With r2SCAN+rVV10, we obtain for a polar o-phase (Pca21) ZrO2 (001) film with 6 layers of metal ions and vacuum on both sides (polar axis c, with 1 × (O added as a peroxide) on each face per 27 Å² cell, faces named by its polarization as cut) (remark: not checked against measurements; the film left that phase as it relaxed, and what it became depends on the search; rough, as the bare film leaves this phase) an energy change on O2 uptake by the bare film to form peroxide, per oxygen atom added (negative if favored) of -0.192 eV.
Calculations on a free-standing (011) film of 8 cation layers cut from polar orthorhombic (Pca21) HfO2 (polar axis c, with 3 × (O replaced by 2 F) on each face per 37 Å² cell) with PBEsol on r2SCAN+rVV10 geometries (remark: not checked against measurements; includes the effect of the field from its faces' net charge; rough, as the bare film leaves this phase) yield a reaction energy ΔE_r of the pristine film with HF, releasing H2O, per O replaced by 2 F (negative if favourable) of -1.503 eV.
With PBEsol on r2SCAN+rVV10 geometries, we obtain for a polar o-phase (Pca21) Hf0.5Zr0.5O2 (011) film with 8 layers of metal ions and vacuum on both sides (1 O removed per 37 Å² on each side and 2 Cl added for each one removed, polar axis along [001], Hf and Zr on alternating planes, faces identified by the as-cut polarization) (remark: not checked against measurements; the film left that phase as it relaxed, and what it became depends on the search; rough, as the bare film leaves this phase) a reaction energy ΔE_r of the pristine film with HCl, releasing H2O, per O replaced by 2 Cl (negative if favourable) of -1.440 eV.